C3IN in P21/m, No. 11, at p = 3 GPa by HSE06+D3 (remark: without LO-TO splitting) → top optical phonon 2383 cm⁻¹